Calculated properties

unsupported (101) thin film of I41/amd anatase TiO2 with a thickness of 6 metal-atom layers, 2×1 lateral cell (39 Å²), no adsorbates, 2 substitutional Al at Ti sites and 1 V_O, dopants in the subsurface cation layer; PBEsol on r2SCAN+rVV10 geometries (remark: not checked against measurements); solution energy (taking up corundum and giving off rutile TiO2): 0.826 eV per Al; E_vac offset change vs. undoped film (dopant-side face − far face): 0.11 eV
free-standing (101) slab of tetragonal (P42/nmc) HfO2 with 6 cation layers, indexed on a 3.6 × 3.6 × 5.2 Å cell, with 2 H2O taken up on each face, doped with 1 Al for Hf and 1 interstitial H per 45 Å² cell, dopants in the middle layers; LDA on r2SCAN+rVV10 geometries (remark: not checked against measurements; the doped film is only metastable); ΔE_sol(Al) (corundum + H2O in, monoclinic HfO2 out): 0.890 eV per Al
vacuum-separated ZrO2 (001) slab containing 6 cation planes and constructed from the antipolar orthorhombic structure (space group Pbca), bare surfaces, (hkl) referred to 10.1 × 5.3 × 5.1 Å, 1 Al-for-Zr substitution and 1 H interstitial per 53 Å² cell, dopants in the outermost cation layer; r2SCAN on r2SCAN+rVV10 geometries (remark: not checked against measurements); ΔE_sol(Al) (corundum + H2O in, monoclinic ZrO2 out): -0.779 eV per Al; E_vac offset change vs. undoped film (dopant-side face − far face): 0.01 eV